Formula  System  Theory  Remark  Result
O-site N dopant in amorphous InGaZnO (In/Ga/Zn = 3/1/2)  at an O site originally bonded to Ga at 1.95 Å, In at 2.08 Å, In at 2.19 Å, In at 2.27 Å  DD-PBE0  a learned potential made the glass; not checked against measurements, and a related check on crystals missed; a single hole may be bound too weakly; one site in one model  U_eff -0.88 eV
oxygen interstitial defect in a-In-Ga-O, In/Ga = 1/1  at a site where it rests at charge 0 as a peroxide ion, with O bonded to In at 2.17 Å, In at 2.19 Å, and O bonded to Ga at 1.96 Å, Ga at 2.20 Å, In at 2.29 Å  HSE06 (relaxed in HSE06)  a learned potential made the glass; not checked against measurements, and a related check on crystals missed; one site in one model  U_eff -1.07 eV
N on O's site in amorphous In-Ga-Zn oxide (In:Ga:Zn = 10:1:1)  at an O site originally bonded to In at 2.07 Å, In at 2.10 Å, In at 2.16 Å  HSE06  a learned potential made the glass; not checked against measurements, and a related check on crystals missed; a single hole may be bound too weakly; one site in one model  U_eff 1.16 eV
near-interfacial oxygen vacancy in the SiO₂/Si(001) system  0.2 Å into the Si from interface 2, at a site bonded to 2 Si  r2SCAN  one site in one model; the same calculation in HSE06 missed its lab check  disproportionation energy U_eff for 2 D^q → D^(q+1) + D^(q−1), q = +1 -0.93 eV
oxygen interstitial defect in a-In-Zn-O, In/Zn = 1/5  at a site where it rests at charge 0 as a peroxide ion, with O bonded to In at 2.19 Å, Zn at 2.32 Å, and O bonded to Zn at 1.99 Å, Zn at 2.02 Å, In at 2.34 Å  r2SCAN  a learned potential made the glass; not checked against measurements, and a related check on crystals missed; a single hole may be bound too weakly; one site in one model; includes a lasting rearrangement of the glass; the holes would rather be in the valence band  U_eff 0.33 eV
oxygen interstitial defect in a-In-Zn-O, In/Zn = 5/1  at a site where it rests at charge 0 as a peroxide ion, with O bonded to In at 2.19 Å, In at 2.20 Å, In at 2.64 Å, and O bonded to In at 2.13 Å, In at 2.29 Å  DD-PBE0  a learned potential made the glass; not checked against measurements, and a related check on crystals missed; a single hole may be bound too weakly; one site in one model; includes a lasting rearrangement of the glass  U_eff -0.62 eV
oxygen vacancy (V_O) close to the interface between amorphous HfO₂ and amorphous In₃GaZn₂O₈  0.4 Å into the amorphous HfO2 from interface 1, at a site bonded to 2 Hf + 1 In + 1 Zn  HSE06  one site in one model; includes a wider rearrangement of the stack; not converged with the cell's size; a lower structure may be missing; this method missed its lab check  disproportionation energy U_eff for 2 D^q → D^(q+1) + D^(q−1), q = +1 -0.83 eV
N_O defect in a-In-Zn-O (In/Zn = 1/2)  at an O site originally bonded to Zn at 1.88 Å, Zn at 1.92 Å, Zn at 1.94 Å, Zn at 2.12 Å  HISS  a learned potential made the glass; not checked against measurements, and a related check on crystals missed; a single hole may be bound too weakly; one site in one model  U_eff 0.53 eV
interstitial H near the a-HfO₂/a-InGa₃Zn₂O₈ interface  0.9 Å into the amorphous InGa3Zn2O8 from interface 1, bonded to 1 O at charge +1, bonded to 1 O at charge -1  HISS  one site in one model; includes a wider rearrangement of the stack; the H stays a proton, with its electrons on the stack's own atoms; the same calculation in HSE06 missed its lab check  disproportionation energy U_eff for 2 D^q → D^(q+1) + D^(q−1), q = 0 -2.48 eV
self-trapped-hole peroxide center with net charge +2 in amorphous In-Ga mixed oxide ([In]:[Ga] = 3:1)  on atoms within a few Å of an O site at the top of the valence band, originally bonded to In at 2.02 Å, In at 2.05 Å, In at 2.10 Å  HISS  a learned potential made the glass; not checked against measurements, and a related check on crystals missed; a single hole may be bound too weakly; one site in one model  U_eff -1.08 eV
O-site N dopant in amorphous InGaZnO (In/Ga/Zn = 2/1/1)  at an O site originally bonded to Ga at 1.87 Å, In at 2.05 Å, In at 2.14 Å  r2SCAN  a learned potential made the glass; not checked against measurements, and a related check on crystals missed; a single hole may be bound too weakly; one site in one model; the holes would rather be in the valence band  U_eff 1.07 eV
an O vacancy near the interface of monoclinic HfO2(001) on amorphous SiO2  2.6 Å into the monoclinic HfO2 from interface 2, at a site bonded to 4 Hf  HSE06  one site in one model; this method missed its lab check  disproportionation energy U_eff for 2 D^q → D^(q+1) + D^(q−1), q = +1 0.19 eV
oxygen interstitial defect in a-Ga-Zn-O, Ga/Zn = 1/1  at a site where it rests at charge 0 as a peroxide ion, with O bonded to Zn at 2.02 Å, Ga at 2.04 Å, Zn at 2.25 Å, and O bonded to Zn at 1.99 Å, Zn at 2.02 Å  HSE06 (relaxed in HSE06)  a learned potential made the glass; not checked against measurements, and a related check on crystals missed; one site in one model  U_eff -0.72 eV
interstitially incorporated H close to where the SiO₂ film meets the 4H-SiC(1-100) substrate  0.9 Å into the amorphous SiO2 from interface 1, bonded to 1 O at charge +1, bonded to 1 O at charge -1  r2SCAN  one site in one model; the H stays a proton, with its electrons on the stack's own atoms; the same calculation in HSE06 missed its lab check  disproportionation energy U_eff for 2 D^q → D^(q+1) + D^(q−1), q = 0 0.19 eV
self-trapped holes (a peroxide at charge +2) in amorphous In-Ga oxide (In:Ga = 2:1)  on atoms within a few Å of an O site at the top of the valence band, originally bonded to Ga at 1.81 Å, In at 2.08 Å, In at 2.14 Å  r2SCAN  a learned potential made the glass; not checked against measurements, and a related check on crystals missed; a single hole may be bound too weakly; one site in one model  U_eff -0.66 eV
near-interface Si dangling-bond defect (two Ge neighbors, one Si neighbor) in HfO₂/SiO₂/strained Si₀.₇₅Ge₀.₂₅(001) (lattice-matched in plane to Si)  0.6 Å into the Si0.75Ge0.25 from interface 4, the lower (001) face of Si0.75Ge0.25 against SiO2  HSE06  one site in one model; this method failed its lab check on Si and SiC  disproportionation energy U_eff for 2 D^q → D^(q+1) + D^(q−1), q = 0 0.80 eV
oxygen interstitial in melt-quenched amorphous InGaZnO₄ (270 K/ps)  at a site where it rests at charge 0 as a peroxide ion, with O bonded to Zn at 2.02 Å, Ga at 2.06 Å, and O bonded to Ga at 1.98 Å, Zn at 2.03 Å  HSE06 (relaxed in HSE06)  a learned potential made the glass; not checked against measurements, and a related check on crystals missed; one site in one model; includes a lasting rearrangement of the glass  U_eff -0.28 eV
O interstitial in amorphous In-Ga-Zn-O (In:Ga:Zn = 1:4:1)  at a site where it rests at charge 0 as a peroxide ion, with O bonded to Zn at 1.96 Å, Ga at 2.08 Å, and O bonded to Ga at 1.88 Å, Zn at 2.08 Å  HISS  a learned potential made the glass; not checked against measurements, and a related check on crystals missed; a single hole may be bound too weakly; one site in one model  U_eff -0.93 eV
N_O defect in a-In-Zn-O (In/Zn = 1/1)  at an O site originally bonded to Zn at 1.92 Å, Zn at 1.96 Å, Zn at 2.04 Å, In at 2.21 Å  HSE06 (relaxed in HSE06)  a learned potential made the glass; not checked against measurements, and a related check on crystals missed; one site in one model; includes a lasting rearrangement of the glass  U_eff -0.59 eV
O vacancy close to the interface between Al₂O₃ and 4H-SiC(0001)  2.9 Å into the amorphous Al2O3 from interface 1, the Si face, (0001), of 4H-SiC against Al2O3, at a site bonded to 3 Al  HISS  one site in one model; includes a wider rearrangement of the stack; not converged with the cell's size; a lower structure may be missing; the same calculation in HSE06 missed its lab check  disproportionation energy U_eff for 2 D^q → D^(q+1) + D^(q−1), q = +1 -1.87 eV
O interstitial in amorphous In-Ga-Zn-O (In:Ga:Zn = 3:1:1)  at a site where it rests at charge 0 as a peroxide ion, with O bonded to Ga at 1.89 Å, In at 2.23 Å, and O bonded to Zn at 2.03 Å, In at 2.24 Å  HISS  a learned potential made the glass; not checked against measurements, and a related check on crystals missed; a single hole may be bound too weakly; one site in one model  U_eff -1.43 eV
O at an interstitial site in a-In₂O₃  at a site where it rests at charge 0 as a peroxide ion, with O bonded to In at 2.17 Å, In at 2.46 Å, In at 2.46 Å, and O bonded to In at 2.12 Å, In at 2.22 Å  HSE06  a learned potential made the glass; not checked against measurements, and a related check on crystals missed; a single hole may be bound too weakly; one site in one model; includes a lasting rearrangement of the glass  U_eff -0.89 eV
O vacancy in the vicinity of the a-InGaZnO₄/a-SiO₂ interface (model no. 2)  1.8 Å into the amorphous SiO2 from interface 2, at a site bonded to 1 In + 1 Si  HISS  one site in one model; not converged with the cell's size; the same calculation in HSE06 missed its lab check  disproportionation energy U_eff for 2 D^q → D^(q+1) + D^(q−1), q = +1 -1.06 eV
O interstitial in amorphous In-Ga-Zn-O (In:Ga:Zn = 3:2:1)  at a site where it rests at charge 0 as a peroxide ion, with O bonded to Ga at 1.86 Å, In at 2.18 Å, and O bonded to Ga at 2.16 Å, In at 2.17 Å  HISS  a learned potential made the glass; not checked against measurements, and a related check on crystals missed; a single hole may be bound too weakly; one site in one model; includes a lasting rearrangement of the glass  U_eff -0.96 eV